Relaxed structures from a DFT study of an As vacancy near the interface of pseudomorphic Al0.25Ga0.75As on GaAs(001)

They can include metastable forms and reference structures, such as a clean host or a free molecule. Learned potentials proposed many of the starting structures, and made any amorphous part.

A periodic cell (Al12As95Ga84, charge +1), relaxed in HSE06:
191
Lattice="11.3359 0 0 0 11.3359 0 0 0 34.0223" pbc="T T T"
As 1.39 1.411 0.678
As 7.064 1.411 0.688
As 4.238 4.255 0.685
As 9.905 4.252 0.683
As 1.397 7.079 0.688
As 7.063 7.079 0.681
As 4.237 9.919 0.684
As 9.905 9.921 0.685
Ga 2.818 0.001 2.105
Ga 8.489 0.001 2.112
Ga 5.655 2.836 2.11
Ga 11.323 2.834 2.109
Ga 2.822 5.669 2.111
Ga 8.489 5.669 2.108
Ga 5.655 8.502 2.109
Ga 11.323 8.503 2.11
As 4.241 1.415 3.523
As 9.911 1.416 3.527
As 1.409 4.249 3.526
As 7.077 4.25 3.526
As 4.244 7.083 3.527
As 9.911 7.083 3.526
As 1.409 9.918 3.526
As 7.077 9.917 3.527
Ga 5.664 0.001 4.945
Ga 11.333 0.001 4.947
Ga 2.83 2.834 4.946
Ga 8.499 2.836 4.947
Ga 5.665 5.669 4.947
Ga 11.332 5.669 4.946
Ga 2.831 8.504 4.946
Ga 8.499 8.503 4.947
As 1.418 1.416 6.365
As 7.086 1.416 6.365
As 4.252 4.25 6.364
As 9.92 4.25 6.366
As 1.418 7.084 6.365
As 7.086 7.083 6.365
As 4.252 9.918 6.365
As 9.921 9.918 6.365
Ga 2.84 0.002 7.783
Ga 8.509 0.002 7.784
Ga 0.006 2.835 7.784
Ga 5.674 2.836 7.783
Ga 2.841 5.669 7.783
Ga 8.508 5.67 7.783
Ga 0.006 8.504 7.784
Ga 5.674 8.503 7.783
As 4.261 1.417 9.203
As 9.932 1.416 9.207
As 1.428 4.249 9.204
As 7.096 4.251 9.205
As 4.263 7.084 9.205
As 9.929 7.085 9.203
As 1.428 9.919 9.206
As 7.096 9.918 9.204
Ga 0.018 0.002 10.626
Ga 5.683 0.002 10.618
Ga 2.85 2.836 10.621
Ga 8.518 2.837 10.621
Ga 0.015 5.67 10.618
Ga 5.685 5.67 10.623
Ga 2.85 8.504 10.62
Ga 8.518 8.504 10.621
As 7.104 1.416 12.04
As 4.271 4.25 12.044
As 9.939 4.253 12.043
As 1.436 7.084 12.04
As 7.106 7.085 12.047
As 4.273 9.919 12.042
As 9.939 9.917 12.046
As 1.442 1.418 12.051
Ga 2.869 0.001 13.464
Ga 8.524 0.003 13.456
Ga 0.023 2.839 13.459
Ga 5.693 2.835 13.457
Ga 2.856 5.67 13.454
Ga 8.53 5.672 13.462
Ga 0.025 8.5 13.458
Ga 5.694 8.508 13.459
As 4.297 1.412 14.894
As 9.943 1.418 14.878
As 7.115 4.248 14.881
As 1.444 4.256 14.884
As 4.276 7.087 14.876
As 9.95 7.085 14.892
As 1.445 9.918 14.878
As 7.117 9.921 14.887
Ga 5.727 0.006 16.322
Ga 2.863 2.829 16.283
Ga 8.536 2.837 16.297
Ga 0.035 5.671 16.31
Ga 5.702 5.675 16.281
Ga 2.869 8.508 16.29
Ga 8.538 8.51 16.302
Ga 0.025 11.334 16.286
As 1.44 1.416 17.705
As 4.287 4.246 17.697
As 9.956 4.241 17.731
As 1.442 7.113 17.73
As 7.119 7.084 17.71
As 4.286 9.923 17.718
As 9.958 9.929 17.73
As 7.179 1.403 17.763
Ga 0.001 2.779 19.142
Ga 5.732 2.85 19.097
Ga 2.887 5.689 19.091
Ga 8.535 5.669 19.123
Ga 5.714 8.51 19.119
Ga 2.821 11.308 19.112
Ga 8.633 0.013 19.228
Ga 0.029 8.538 19.166
As 4.296 1.379 20.504
As 1.401 4.278 20.513
As 4.304 7.07 20.531
As 7.137 4.236 20.553
As 9.944 7.09 20.552
As 7.121 9.932 20.553
As 1.438 9.959 20.613
As 10.124 1.358 20.732
Ga 3.113 3.092 21.687
Ga 8.543 2.778 21.943
Al 5.734 5.685 21.946
Ga 2.876 8.488 21.913
Al 0.032 5.705 21.974
Ga 8.56 8.543 21.96
Al 5.69 11.319 21.971
Ga 0.408 0.112 22.364
As 9.896 4.282 23.341
As 7.083 1.416 23.371
As 4.29 4.295 23.4
As 1.413 7.13 23.371
As 7.093 7.136 23.366
As 4.207 9.948 23.352
As 9.985 9.966 23.375
Al 2.513 0.021 24.485
Ga 5.634 2.781 24.803
Ga 2.807 5.714 24.767
Ga 8.447 5.685 24.807
Ga 5.631 8.529 24.788
Ga 11.28 8.494 24.819
Ga 8.484 11.304 24.76
Ga 11.081 3.044 25.021
As 4.055 1.355 26.033
As 9.861 1.376 26.238
As 7.038 4.235 26.199
As 1.435 4.268 26.215
As 4.233 7.092 26.202
As 9.876 7.07 26.224
As 1.384 9.942 26.164
As 7.055 9.928 26.201
Al 5.551 0.009 27.523
Ga 2.824 2.786 27.615
Al 5.638 5.665 27.62
Al 11.298 5.674 27.638
Ga 2.811 8.526 27.603
Ga 8.461 8.505 27.637
Al 11.33 11.319 27.633
Ga 8.441 2.845 27.658
As 1.385 1.412 29.042
As 6.99 1.393 28.989
As 4.221 4.241 29.017
As 9.894 4.249 29.043
As 1.39 7.097 29.019
As 7.048 7.077 29.037
As 4.224 9.934 29.02
As 9.89 9.923 29.033
Ga 8.445 0 30.433
Ga 2.804 5.666 30.443
Ga 5.634 2.832 30.454
Ga 11.307 2.83 30.47
Ga 8.473 5.671 30.466
Ga 5.636 8.507 30.451
Ga 11.306 8.504 30.46
Ga 2.809 11.335 30.463
As 4.226 1.416 31.876
As 9.874 1.409 31.859
As 7.058 4.244 31.869
As 1.393 4.253 31.871
As 4.223 7.082 31.862
As 9.896 7.084 31.876
As 1.393 9.916 31.874
As 7.055 9.918 31.87
Al 5.646 0.001 33.292
Al 11.305 0 33.281
Ga 2.813 2.837 33.3
Ga 8.478 2.833 33.299
Al 5.645 5.669 33.283
Al 11.316 5.669 33.292
Ga 2.813 8.498 33.298
Ga 8.48 8.505 33.298

A periodic cell (Al12As95Ga84, net moment 1 μB), relaxed in HSE06:
191
Lattice="11.3359 0 0 0 11.3359 0 0 0 34.0223" pbc="T T T"
As 1.409 1.391 0.674
As 7.077 1.398 0.683
As 4.252 4.239 0.68
As 9.916 4.237 0.679
As 1.409 7.065 0.683
As 7.077 7.064 0.677
As 4.249 9.906 0.679
As 9.919 9.906 0.681
Ga 5.666 2.824 2.106
Ga 11.334 2.818 2.099
Ga 2.833 5.656 2.104
Ga 8.5 5.657 2.103
Ga 5.666 8.49 2.102
Ga 11.335 8.491 2.106
Ga 2.832 11.324 2.103
Ga 8.501 11.325 2.104
As 4.247 1.41 3.524
As 9.916 1.41 3.524
As 1.412 4.242 3.521
As 7.081 4.245 3.525
As 4.248 7.078 3.524
As 9.915 7.078 3.524
As 1.413 9.913 3.525
As 7.081 9.912 3.523
Ga 2.832 2.832 4.945
Ga 8.501 2.832 4.945
Ga -0.001 5.665 4.944
Ga 5.667 5.667 4.946
Ga 2.833 8.5 4.946
Ga 8.501 8.5 4.946
Ga -0.001 11.334 4.946
Ga 5.667 11.334 4.945
As 1.414 1.42 6.366
As 7.082 1.42 6.366
As 4.247 4.254 6.365
As 9.916 4.254 6.366
As 1.413 7.088 6.366
As 7.081 7.088 6.366
As 4.248 9.922 6.366
As 9.916 9.922 6.366
Ga 2.833 0.008 7.788
Ga 8.502 0.008 7.788
Ga 0 2.842 7.787
Ga 5.667 2.842 7.787
Ga 2.834 5.676 7.787
Ga 8.501 5.676 7.787
Ga 0 8.511 7.789
Ga 5.668 8.51 7.787
As 4.248 1.43 9.207
As 9.917 1.431 9.209
As 1.414 4.264 9.207
As 7.082 4.264 9.209
As 4.249 7.098 9.208
As 9.916 7.098 9.207
As 1.414 9.934 9.211
As 7.083 9.931 9.207
Ga 0.001 0.022 10.635
Ga 5.669 0.017 10.627
Ga 2.834 2.852 10.629
Ga 8.502 2.852 10.63
Ga 0 5.686 10.627
Ga 5.668 5.686 10.632
Ga 2.835 8.52 10.63
Ga 8.502 8.519 10.629
As 7.083 1.438 12.048
As 9.917 4.276 12.049
As 1.414 7.107 12.048
As 4.251 9.941 12.049
As 9.915 9.942 12.049
As 1.417 1.446 12.057
As 4.247 4.273 12.05
As 7.083 7.108 12.053
Ga 2.839 0.027 13.472
Ga 8.501 0.027 13.471
Ga 0.001 2.873 13.478
Ga 5.667 2.858 13.468
Ga 2.831 5.694 13.471
Ga 8.505 5.696 13.473
Ga 0.001 8.53 13.468
Ga 5.669 8.531 13.475
As 4.254 1.447 14.896
As 9.92 1.448 14.887
As 1.409 4.3 14.906
As 7.084 4.277 14.885
As 4.244 7.117 14.89
As 9.919 7.121 14.893
As 1.417 9.948 14.887
As 7.083 9.953 14.898
Ga 0.007 0.038 16.306
Ga 5.672 0.037 16.327
Ga 2.826 2.864 16.308
Ga 8.504 2.866 16.307
Ga 0.003 5.736 16.339
Ga 5.666 5.698 16.299
Ga 2.831 8.536 16.315
Ga 8.507 8.54 16.316
As 1.418 1.446 17.732
As 7.103 1.45 17.745
As 4.242 4.288 17.715
As 9.919 4.29 17.721
As 7.079 7.12 17.716
As 4.237 9.957 17.737
As 9.931 9.964 17.734
As 1.407 7.174 17.78
Ga -0.001 2.876 19.14
Ga 5.655 2.872 19.132
Ga 2.83 5.701 19.141
Ga 8.503 5.713 19.13
Ga 5.663 8.535 19.135
Ga 2.825 0.031 19.175
Ga 8.535 0.035 19.17
Ga 0.011 8.634 19.233
As 7.061 4.302 20.533
As 4.246 1.453 20.564
As 9.954 1.467 20.599
As 1.428 4.263 20.557
As 4.231 7.134 20.558
As 9.928 7.125 20.554
As 7.094 9.943 20.554
As 1.373 10.125 20.729
Al 5.688 0.047 21.942
Ga 8.479 2.887 21.931
Al 11.324 5.666 21.94
Ga 2.726 2.748 22.04
Al 5.641 5.692 21.956
Ga 2.773 8.53 21.959
Ga 8.527 8.544 21.971
Al 0.064 0.369 22.294
As 4.237 4.235 23.343
As 4.286 9.9 23.333
As 7.113 1.414 23.371
As 9.96 4.203 23.352
As 1.412 7.06 23.37
As 7.116 7.07 23.357
As 9.955 9.982 23.372
Ga 0.065 2.389 24.349
Ga 5.688 2.847 24.736
Ga 11.312 8.479 24.746
Ga 2.803 5.59 24.784
Ga 8.534 5.623 24.777
Ga 5.681 8.441 24.799
Ga 8.493 11.301 24.82
Ga 3.057 11.107 25.006
As 1.334 4.029 25.996
As 4.283 1.447 26.214
As 9.943 1.4 26.159
As 7.09 4.233 26.197
As 4.225 7.035 26.189
As 9.931 7.055 26.193
As 1.378 9.877 26.219
As 7.07 9.875 26.214
Al 0.015 5.532 27.491
Al 11.308 0.001 27.614
Ga 2.772 2.831 27.584
Ga 8.524 2.808 27.59
Al 5.661 5.64 27.605
Ga 2.839 8.444 27.636
Ga 8.505 8.46 27.623
Al 5.676 11.299 27.627
As 1.41 1.386 29.03
As 7.095 1.391 29.017
As 4.235 4.219 29.004
As 9.931 4.226 29.011
As 1.388 6.987 28.971
As 7.074 7.049 29.03
As 4.245 9.894 29.034
As 9.922 9.889 29.026
Ga 5.658 2.804 30.43
Ga 11.333 2.809 30.445
Ga 2.829 5.636 30.434
Ga 8.506 5.637 30.438
Ga 11.334 8.44 30.417
Ga 8.503 11.307 30.448
Ga 5.668 8.475 30.452
Ga 2.825 11.309 30.454
As 4.248 1.393 31.866
As 9.916 1.394 31.868
As 1.413 4.228 31.867
As 7.078 4.224 31.854
As 4.242 7.058 31.861
As 9.915 7.055 31.865
As 1.406 9.873 31.85
As 7.082 9.897 31.87
Ga 2.833 2.815 33.289
Ga 8.496 2.814 33.286
Al -0.001 5.646 33.283
Al 5.667 5.646 33.274
Ga 2.83 8.479 33.287
Ga 8.502 8.481 33.288
Al 5.666 11.318 33.283
Al 11.334 11.305 33.271

A periodic cell (Al12As95Ga84, charge -1), relaxed in HSE06:
191
Lattice="11.3359 0 0 0 11.3359 0 0 0 34.0223" pbc="T T T"
As 1.396 1.433 0.668
As 7.067 1.428 0.679
As 4.242 4.273 0.678
As 9.909 4.269 0.674
As 1.401 7.097 0.678
As 7.066 7.098 0.673
As 4.24 9.938 0.673
As 9.906 9.937 0.678
Ga 2.82 0.016 2.093
Ga 8.489 0.013 2.101
Ga 5.656 2.849 2.1
Ga 11.324 2.848 2.098
Ga 2.823 5.683 2.101
Ga 8.49 5.682 2.096
Ga 5.655 8.516 2.098
Ga 11.323 8.515 2.1
As 4.244 1.424 3.521
As 9.914 1.425 3.523
As 1.411 4.258 3.523
As 7.08 4.26 3.523
As 4.246 7.094 3.524
As 9.913 7.092 3.523
As 1.411 9.928 3.521
As 7.078 9.926 3.523
Ga 5.663 0.006 4.945
Ga 11.332 0.006 4.946
Ga 2.83 2.84 4.946
Ga 8.499 2.84 4.947
Ga 5.664 5.674 4.946
Ga 11.332 5.673 4.946
Ga 2.83 8.509 4.946
Ga 8.498 8.508 4.946
As 1.419 1.417 6.369
As 7.088 1.416 6.368
As 4.253 4.251 6.367
As 9.922 4.25 6.369
As 1.419 7.084 6.368
As 7.087 7.085 6.368
As 4.253 9.919 6.368
As 9.921 9.919 6.367
Ga 0.005 2.831 7.795
Ga 5.672 2.832 7.792
Ga 2.838 5.665 7.794
Ga 8.506 5.666 7.793
Ga 0.004 8.5 7.793
Ga 5.672 8.5 7.794
Ga 2.838 11.334 7.793
Ga 8.507 11.334 7.794
As 4.262 1.409 9.212
As 9.931 1.408 9.216
As 1.429 4.241 9.216
As 7.095 4.243 9.213
As 4.262 7.076 9.214
As 9.929 7.077 9.213
As 1.427 9.91 9.213
As 7.096 9.91 9.214
Ga 2.848 2.82 10.644
Ga 8.514 2.825 10.64
Ga 0.011 5.658 10.64
Ga 5.681 5.658 10.643
Ga 2.846 8.492 10.64
Ga 8.515 8.491 10.642
Ga 0.016 11.325 10.644
Ga 5.681 11.327 10.64
As 1.442 1.395 12.066
As 7.103 1.402 12.057
As 4.272 4.234 12.06
As 9.936 4.236 12.058
As 1.434 7.069 12.057
As 7.104 7.068 12.063
As 4.269 9.903 12.056
As 9.939 9.901 12.06
Ga 0.021 2.816 13.483
Ga 5.69 2.815 13.492
Ga 2.851 5.648 13.484
Ga 8.523 5.649 13.494
Ga 0.021 8.482 13.492
Ga 5.686 8.487 13.486
Ga 2.863 11.31 13.501
Ga 8.524 11.321 13.485
As 4.287 1.392 14.915
As 9.948 1.395 14.899
As 1.442 4.226 14.9
As 7.116 4.223 14.912
As 4.271 7.063 14.898
As 9.949 7.057 14.912
As 1.445 9.886 14.914
As 7.11 9.9 14.899
Ga 2.852 2.802 16.333
Ga 8.541 2.805 16.344
Ga 0.032 5.633 16.345
Ga 5.685 5.642 16.323
Ga 8.53 8.486 16.325
Ga 0.036 11.321 16.331
Ga 2.854 8.454 16.351
Ga 5.719 11.318 16.351
As 4.274 4.22 17.736
As 7.114 7.055 17.724
As 4.27 9.903 17.734
As 9.956 9.9 17.736
As 1.437 1.398 17.758
As 7.159 1.382 17.78
As 9.975 4.199 17.771
As 1.452 7.017 17.782
Ga 8.538 5.634 19.143
Ga 5.692 8.48 19.132
Ga 5.687 2.8 19.154
Ga 2.84 5.55 19.235
Ga 0.034 8.487 19.16
Ga 2.86 11.315 19.182
Ga 8.624 11.329 19.235
Ga 0.047 2.793 19.256
As 4.28 7.049 20.539
As 7.125 9.889 20.539
As 4.254 1.43 20.577
As 7.123 4.218 20.557
As 9.95 7.05 20.56
As 1.407 9.925 20.582
As 10.095 1.319 20.74
As 1.517 4.081 20.743
Al 0.073 5.645 21.949
Ga 2.858 8.494 21.913
Al 5.676 11.312 21.905
Ga 8.523 2.753 21.953
Al 5.7 5.656 21.954
Ga 8.511 8.471 21.965
Ga 2.846 2.523 22.392
Ga 0.313 11.331 22.39
As 9.87 4.301 23.332
As 4.151 10.026 23.314
As 7.035 1.422 23.37
As 4.293 4.296 23.371
As 1.402 7.126 23.37
As 7.026 7.132 23.372
As 9.886 9.888 23.365
Al 2.432 0.402 24.078
Ga 2.859 5.722 24.729
Ga 8.453 11.312 24.727
Ga 5.619 2.853 24.816
Ga 8.441 5.727 24.8
Ga 5.572 8.598 24.759
Ga 11.316 8.553 24.813
Ga 11.076 3.095 25.017
As 4.056 1.371 26.003
As 1.455 10.114 26.005
As 9.859 1.391 26.207
As 1.448 4.306 26.207
As 7.059 4.273 26.213
As 4.213 7.145 26.201
As 9.896 7.109 26.211
As 7.03 9.957 26.199
Al 5.538 0.065 27.5
Ga 2.772 8.642 27.51
Ga 2.847 2.8 27.573
Ga 8.459 2.868 27.635
Al 5.635 5.711 27.596
Al 11.31 5.709 27.619
Ga 8.461 8.534 27.604
Al 0.026 11.328 27.561
As 1.385 1.437 29.014
As 7.002 1.424 28.98
As 4.22 4.277 28.999
As 9.909 4.274 29.035
As 7.053 7.109 29.027
As 1.402 7.162 28.979
As 4.218 9.97 29
As 9.901 9.959 28.999
Ga 2.806 0.029 30.432
Ga 8.457 0.028 30.403
Ga 5.637 2.865 30.425
Ga 11.321 2.85 30.444
Ga 2.804 5.714 30.401
Ga 8.478 5.695 30.441
Ga 5.631 8.541 30.419
Ga 11.306 8.534 30.424
As 9.884 1.432 31.85
As 4.227 7.11 31.849
As 4.229 1.443 31.86
As 1.402 4.287 31.85
As 7.061 4.27 31.86
As 9.902 7.11 31.86
As 1.392 9.943 31.86
As 7.06 9.945 31.852
Al 5.648 0.024 33.27
Al 11.308 0.02 33.267
Ga 2.817 2.865 33.275
Ga 8.481 2.852 33.278
Al 5.646 5.692 33.266
Al 11.319 5.69 33.272
Ga 2.812 8.522 33.275
Ga 8.48 8.526 33.274

A periodic cell (Al12As95Ga84, charge -1), relaxed in HSE06:
191
Lattice="11.3359 0 0 0 11.3359 0 0 0 34.0223" pbc="T T T"
As 1.414 1.417 0.654
As 7.081 1.416 0.669
As 4.257 4.259 0.669
As 9.923 4.257 0.663
As 1.413 7.084 0.67
As 7.081 7.084 0.661
As 4.254 9.924 0.664
As 9.921 9.924 0.668
Ga 2.83 0.002 2.085
Ga 8.501 0.002 2.092
Ga 0.004 2.837 2.085
Ga 5.669 2.836 2.092
Ga 2.835 5.67 2.092
Ga 8.501 5.67 2.087
Ga 5.668 8.504 2.088
Ga 11.335 8.504 2.092
As 4.248 1.418 3.515
As 9.921 1.42 3.515
As 1.417 4.252 3.517
As 7.086 4.254 3.518
As 4.252 7.088 3.518
As 9.918 7.086 3.517
As 1.417 9.922 3.517
As 7.084 9.92 3.518
Ga 0 0.003 4.94
Ga 5.666 0.002 4.94
Ga 2.833 2.835 4.941
Ga 8.503 2.836 4.941
Ga -0.001 5.669 4.941
Ga 5.668 5.67 4.941
Ga 2.834 8.504 4.941
Ga 8.501 8.503 4.941
As 1.417 1.418 6.367
As 7.085 1.418 6.366
As 4.25 4.252 6.366
As 9.919 4.252 6.367
As 1.417 7.086 6.366
As 7.085 7.086 6.367
As 4.25 9.921 6.367
As 9.919 9.921 6.366
Ga 2.833 0.002 7.793
Ga 8.502 0.001 7.793
Ga -0.001 2.834 7.793
Ga 5.666 2.835 7.793
Ga 2.834 5.668 7.793
Ga 8.501 5.669 7.793
Ga -0.001 8.503 7.792
Ga 5.668 8.503 7.793
As 4.248 1.419 9.218
As 9.921 1.416 9.218
As 1.416 4.251 9.216
As 7.084 4.252 9.216
As 4.252 7.085 9.216
As 9.917 7.087 9.216
As 1.417 9.92 9.216
As 7.085 9.919 9.216
Ga 0.003 -0.001 10.649
Ga 5.668 0 10.643
Ga 2.829 2.835 10.649
Ga 8.501 2.834 10.643
Ga 5.668 5.668 10.646
Ga 11.334 5.669 10.642
Ga 2.834 8.502 10.643
Ga 8.5 8.502 10.646
As 1.416 1.417 12.076
As 7.084 1.417 12.063
As 4.25 4.252 12.067
As 9.916 4.252 12.063
As 1.416 7.085 12.062
As 7.084 7.085 12.07
As 4.252 9.918 12.063
As 9.918 9.918 12.067
Ga 2.846 0 13.502
Ga 8.502 0.003 13.495
Ga 5.666 2.831 13.495
Ga 11.322 2.833 13.5
Ga 2.83 5.669 13.494
Ga 8.502 5.666 13.499
Ga 0.002 8.5 13.494
Ga 5.666 8.504 13.499
As 4.271 1.408 14.928
As 9.896 1.425 14.927
As 1.418 4.242 14.908
As 7.082 4.245 14.915
As 4.242 7.09 14.916
As 9.925 7.079 14.916
As 1.414 9.925 14.909
As 7.086 9.924 14.915
Ga 0.003 0.015 16.337
Ga 2.828 2.817 16.339
Ga 0.002 5.649 16.345
Ga 5.659 5.66 16.333
Ga 2.829 8.516 16.347
Ga 8.508 8.508 16.335
Ga 5.702 0.006 16.381
Ga 8.465 2.827 16.382
As 4.251 4.228 17.748
As 1.415 7.08 17.748
As 7.083 7.083 17.73
As 9.918 9.942 17.746
As 1.415 1.415 17.767
As 9.925 4.222 17.768
As 4.242 9.947 17.767
As 7.085 1.414 17.865
Ga 5.679 8.517 19.148
Ga 2.829 0.02 19.232
Ga 11.327 2.8 19.232
Ga 2.839 5.648 19.157
Ga 8.488 5.651 19.15
Ga 11.329 8.519 19.153
Ga 8.61 0.027 19.283
Ga 5.566 2.808 19.279
As 4.292 7.048 20.537
As 9.872 7.125 20.534
As 7.111 4.207 20.581
As 1.396 4.277 20.587
As 1.42 9.891 20.586
As 7.06 9.96 20.574
As 10.139 1.318 20.788
As 4.039 1.502 20.781
Al 11.301 5.727 21.924
Ga 2.862 8.452 21.927
Al 5.61 0.039 21.972
Ga 8.569 2.785 21.976
Al 5.691 5.643 21.965
Ga 8.474 8.528 21.974
Ga 2.447 2.921 22.398
Ga 0.436 11.257 22.438
As 9.956 4.27 23.343
As 4.212 9.92 23.349
As 7.085 1.411 23.376
As 4.253 4.293 23.393
As 1.414 7.082 23.375
As 7.076 7.083 23.373
As 9.924 9.89 23.377
Ga 0.445 2.919 24.372
Al 2.438 11.285 24.408
Ga 8.575 0.035 24.774
Ga 5.611 2.8 24.773
Ga 8.493 5.635 24.782
Ga 2.884 5.73 24.814
Ga 5.676 8.545 24.78
Ga 11.284 8.454 24.801
As 4.037 1.326 25.984
As 10.139 1.513 25.978
As 7.07 4.209 26.18
As 1.451 4.288 26.178
As 4.294 7.133 26.224
As 9.878 7.051 26.221
As 1.389 9.901 26.164
As 7.102 9.968 26.178
Al 5.571 0.029 27.478
Al 11.329 0.03 27.526
Ga 2.839 2.809 27.539
Ga 8.61 2.812 27.482
Al 5.686 5.657 27.596
Al 11.33 5.655 27.592
Ga 2.839 8.533 27.597
Ga 8.482 8.521 27.604
As 7.083 1.416 28.891
As 1.411 1.414 28.992
As 4.252 4.234 28.985
As 9.928 4.237 29.007
As 1.414 7.089 28.998
As 7.081 7.084 29.022
As 4.256 9.954 29.006
As 9.927 9.95 28.984
Ga 2.829 0.019 30.422
Ga 8.467 0.007 30.374
Ga 0.005 2.822 30.422
Ga 5.704 2.831 30.374
Ga 2.833 5.658 30.405
Ga 8.51 5.664 30.422
Ga 0.001 8.52 30.408
Ga 5.66 8.513 30.421
As 4.274 1.429 31.831
As 9.897 1.41 31.831
As 1.417 4.25 31.848
As 7.087 4.248 31.843
As 4.244 7.083 31.841
As 9.927 7.093 31.842
As 1.417 9.928 31.849
As 7.083 9.928 31.843
Al 5.668 0.006 33.258
Al 11.323 0.004 33.252
Ga 2.848 2.838 33.258
Ga 8.502 2.833 33.264
Al 0.004 5.672 33.259
Al 5.667 5.669 33.253
Ga 2.83 8.502 33.265
Ga 8.503 8.507 33.26

A periodic cell (Al12As95Ga84, charge -3), relaxed in HSE06:
191
Lattice="11.3359 0 0 0 11.3359 0 0 0 34.0223" pbc="T T T"
As 1.425 1.404 0.692
As 7.089 1.409 0.689
As 4.262 4.247 0.69
As 9.93 4.245 0.692
As 1.421 7.076 0.69
As 7.09 7.074 0.694
As 4.259 9.917 0.694
As 9.929 9.914 0.69
Ga 0.007 2.827 2.1
Ga 5.674 2.829 2.1
Ga 2.84 5.663 2.099
Ga 8.509 5.661 2.102
Ga 0.005 8.496 2.1
Ga 5.673 8.497 2.1
Ga 2.839 11.331 2.104
Ga 8.507 11.33 2.098
As 4.252 1.418 3.533
As 9.919 1.416 3.531
As 1.418 4.251 3.53
As 7.085 4.251 3.532
As 4.251 7.085 3.531
As 9.919 7.085 3.532
As 1.416 9.919 3.533
As 7.085 9.919 3.531
Ga 5.666 0.002 4.945
Ga 11.333 0.002 4.945
Ga 2.832 2.837 4.946
Ga 8.501 2.835 4.945
Ga -0.001 5.669 4.944
Ga 5.666 5.67 4.945
Ga 2.832 8.504 4.946
Ga 8.5 8.504 4.945
As 1.409 1.425 6.37
As 7.077 1.424 6.369
As 4.244 4.259 6.37
As 9.912 4.259 6.369
As 1.409 7.092 6.369
As 7.077 7.093 6.37
As 4.243 9.927 6.37
As 9.911 9.926 6.37
Ga 2.824 0.009 7.79
Ga 8.491 0.009 7.789
Ga 5.659 2.843 7.789
Ga 11.326 2.843 7.79
Ga 2.824 5.678 7.789
Ga 8.493 5.677 7.789
Ga 5.658 8.511 7.79
Ga 11.326 8.511 7.789
As 4.236 1.432 9.208
As 9.902 1.432 9.207
As 1.402 4.267 9.207
As 7.069 4.265 9.208
As 4.235 7.1 9.208
As 9.904 7.1 9.208
As 1.401 9.933 9.208
As 7.069 9.934 9.208
Ga 5.651 0.017 10.635
Ga 11.316 0.016 10.632
Ga 8.484 2.85 10.634
Ga 2.817 2.853 10.632
Ga 5.65 5.684 10.633
Ga 11.319 5.685 10.635
Ga 2.816 8.518 10.635
Ga 8.485 8.519 10.633
As 1.391 1.442 12.039
As 7.062 1.439 12.049
As 4.228 4.274 12.047
As 9.896 4.273 12.046
As 1.394 7.107 12.049
As 7.062 7.107 12.044
As 4.227 9.942 12.046
As 9.895 9.941 12.047
Ga 2.804 0.029 13.471
Ga 8.478 0.023 13.483
Ga 5.643 2.858 13.48
Ga 11.311 2.857 13.477
Ga 2.809 5.691 13.483
Ga 8.476 5.692 13.476
Ga 5.644 8.524 13.477
Ga 11.311 8.527 13.48
As 4.211 1.448 14.88
As 9.892 1.447 14.887
As 1.386 4.277 14.887
As 7.057 4.281 14.885
As 4.222 7.117 14.888
As 9.887 7.112 14.884
As 7.052 9.946 14.887
As 1.385 9.957 14.882
Ga 5.621 0.029 16.315
Ga 11.307 0.035 16.331
Ga 2.799 2.863 16.332
Ga 8.473 2.865 16.325
Ga 5.636 5.696 16.324
Ga 11.302 5.696 16.323
Ga 2.803 8.545 16.319
Ga 8.472 8.531 16.324
As 1.388 1.445 17.741
As 7.027 1.454 17.704
As 4.213 4.289 17.728
As 9.892 4.278 17.73
As 1.379 7.135 17.707
As 7.05 7.117 17.727
As 4.209 9.96 17.739
As 9.88 9.956 17.725
Ga 8.438 0.041 19.141
Ga 2.802 0.041 19.209
Ga 5.619 2.858 19.173
Ga 11.313 2.867 19.191
Ga 2.787 5.722 19.15
Ga 8.469 5.698 19.167
Ga 5.63 8.538 19.169
Ga 11.308 8.546 19.169
As 9.824 1.459 20.532
As 4.195 1.488 20.611
As 1.388 4.33 20.553
As 7.043 4.282 20.558
As 4.204 7.133 20.573
As 9.883 7.127 20.558
As 1.354 9.97 20.602
As 7.04 9.958 20.573
Al 5.625 0.047 22.013
Al 11.197 0.062 22.009
Ga 8.517 2.94 22.035
Al 5.643 5.71 21.985
Al 11.235 5.654 22.01
Ga 2.787 8.545 22.036
Ga 8.455 8.516 22.007
Ga 2.738 2.926 22.09
Ga 1.41 1.37 23.371
As 7.102 1.424 23.396
As 4.272 4.316 23.407
As 1.397 7.055 23.395
As 7.082 7.067 23.403
As 9.866 9.908 23.405
As 4.208 9.976 23.445
As 10.091 4.094 23.468
Ga 8.6 5.578 24.716
Ga 5.672 2.84 24.801
Ga 0.009 8.507 24.802
Ga 5.658 8.507 24.804
Ga 2.762 0.101 24.917
Ga 8.566 0.063 24.889
Ga 2.77 5.604 24.891
As 10.135 1.53 26.04
As 1.293 4.03 26.032
As 7.142 4.23 26.208
As 9.949 7.038 26.205
As 4.257 7.066 26.222
As 7.101 9.911 26.219
As 4.305 1.43 26.293
As 1.423 9.882 26.283
Ga 8.621 2.736 27.518
Al 0.1 5.555 27.512
Al 11.277 0.026 27.564
Ga 2.8 2.905 27.567
Al 5.701 5.641 27.597
Ga 2.84 8.459 27.649
Ga 8.531 8.472 27.6
Al 5.712 11.328 27.648
As 1.427 1.4 29.01
As 7.147 1.41 29.039
As 4.278 4.241 29.041
As 9.952 4.232 28.999
As 1.416 7.015 29.037
As 7.101 7.064 29.038
As 9.941 9.901 29.041
As 4.268 9.909 29.052
Ga 2.833 0.001 30.429
Ga 0.02 2.817 30.412
Ga 5.701 2.816 30.424
Ga 2.859 5.644 30.445
Ga 8.537 5.635 30.414
Ga 0.017 8.468 30.425
Ga 5.686 8.487 30.443
Ga 8.528 11.314 30.446
As 4.269 1.405 31.872
As 9.944 1.405 31.881
As 1.429 4.231 31.88
As 7.105 4.241 31.875
As 4.266 7.072 31.887
As 9.932 7.062 31.877
As 1.426 9.902 31.871
As 7.098 9.907 31.887
Ga 2.849 2.819 33.277
Ga 8.519 2.821 33.276
Al 0.015 5.652 33.277
Al 5.686 5.654 33.277
Ga 2.844 8.495 33.279
Ga 8.516 8.484 33.279
Al 0.015 11.322 33.277
Al 5.676 11.327 33.279
